DFT results

r²SCAN+rVV10 run on Nb2 Ni1 Ru1 Sn2 in I-42d finished: formation energy = -0.36 eV atom⁻¹
r²SCAN+D4 run on GaAlSe3 in Cmc21 (remark: doubtful: it includes the strain energy of another functional's geometry) finished: formation energy = -0.83 eV atom⁻¹
PBEsol+D3(BJ) run on O6 Se1 Sr2 Zn1 in Fm-3m finished: formation energy = -2.01 eV atom⁻¹
PET-MAD-S 1.6 (machine-learned potential) run on Ge1 Se4 Sn1 in P-42c finished: formation energy = -0.34 eV atom⁻¹
MS1 run on C4 Hf3 Zr1 in P4/mmm finished: formation energy = -0.95 eV atom⁻¹
PET-OMat-S+D3(BJ) (machine-learned potential) run on Ga7 In1 P8 in R3m finished: formation energy = -0.36 eV atom⁻¹
WC run on Li1 S2 Y1 in I4_1/amd (remark: doubtful: it includes the strain energy of another functional's geometry) finished: formation energy = -1.93 eV atom⁻¹
r²SCAN+SOC run on Zr5Li in P4/mmm finished: formation energy = 0.11 eV atom⁻¹
r²SCAN+rVV10+SOC run on Hf1 Nb3 P4 in Pm-3m finished: formation energy = -0.87 eV atom⁻¹
r²SCAN+D4 run on Al1 Ga2 H3 K3 Sb3 in Cm (remark: doubtful: it includes the strain energy of another functional's geometry) finished: formation energy = -0.40 eV atom⁻¹
RPA@r²SCAN run on TiWP2 in P-3m1 finished: formation energy = -0.77 eV atom⁻¹
DFT-PBEsol run on Ag2 Pd1 Y3 in P-3m1 finished: formation energy = -0.51 eV atom⁻¹
r²SCAN+SOC run on Al2 C1 Ti6 in P-62m finished: formation energy = -0.42 eV atom⁻¹
PET-OMAD-S (machine-learned potential) run on Mo1 N4 Ta2 W1 in P3m1 finished: formation energy = -0.85 eV atom⁻¹
SCAN+rVV10 run on Al1 B2 Ga1 In2 Sb6 in P1 (remark: doubtful: it includes the strain energy of another functional's geometry) finished: formation energy = 0.14 eV atom⁻¹
rev-vdW-DF2 run on K2CuIrH6 in P-3m1 finished: formation energy = -0.27 eV atom⁻¹